Calculated properties

Calculations on YNbO4 in P2/c with rVV10 yield an electron band mass of 1.87 m_0. Calculations on a sheet of WMo2S4Se2 in Cm (1 layer) with PBE+D3(BJ) yield an avg. NN distance r_NN of 2.429 Å, a thickness between the outermost atoms of 3.492 Å, a lattice parameter a of 3.199 Å and a lattice constant b of 16.58 Å. Calculations on the (010) B4N3P surface in Cm (d_slab = 5.2 Å) with DFT (PBEsol) yield a surface energy γ of 1.01 J/m2. With SCAN, we obtain for a (001) film of TiSi2 (about 11 Å thick, with Hf for the outermost Ti) a vacuum work function of 3.58 eV. With DFT (PBEsol), we obtain for a (100) surface slab of nickel monosilicide (NiSi) (ca. 8 Å thick, outermost silicon exchanged for germanium) a density of electronic states g(E) within roughly 0.2 eV on either side of the Fermi level of 0.562 states/eV per atom. Calculations on a substitutional Hg impurity at the In site in InGaS2 in R3m (sublattice concentration 1/7) with r2SCAN meta-GGA (remark: doubtful: it includes the strain energy of another functional's geometry) yield a substitution energy of 1.86 eV. Calculations on a neutral missing Se atom in a sheet of gallium selenide (GaSe) (36-atom host supercell) with HSE06@PBE (remark: doubtful: differences from other cells or methods may come from unequal k-meshes, smearings or other settings) yield a calculated max. energy gap near E_F of 1.181 eV and a calculated energy gap between occupied and unoccupied states of 1.181 eV. With PET-MAD-S 1.6 (machine-learned potential), we obtain for fcc gold a longitudinal acoustic velocity (polycrystalline average) of 2.833 km s⁻¹, a polycrystalline shear wave velocity of 1.097 km s⁻¹ and a θ_D from elastic constants of 141.7 K. When Au (Fm-3m) is measured, the longitudinal speed of sound is 3240 m/s, or 3.24 km/s (293 K, hard drawn), the transverse speed of sound is 1200 m/s (293 K, hard-drawn) and the Debye temperature is 170 K (approximate). Calculations on the (11-20) surface of NiAs-type CrSb in P63/mmc (8.0 Å film) with DFT (PBEsol) yield a magnetization M of 1.50 μB per atom. With DFT (PBE), we obtain for a substitutional In impurity at the Pb site in Ta6SnPb in Pm-3 (sublattice concentration 1/4) (remark: doubtful: it includes the strain energy of another functional's geometry) a substitution energy of -0.63 eV. Calculations on a free-standing 2D crystal of AlInGa10Te10Se2 with PBEsol+D3 yield a calculated energy gap of 1.46 eV. Calculations on a neutral Co-on-Sb antisite in TiCoSb in R3m (under -2% of biaxial strain in the (111) plane (on the ordered crystal's own axes), 24-atom cell) with r2SCAN meta-GGA yield a calculated energy gap between occupied and unoccupied states of 0.000 eV.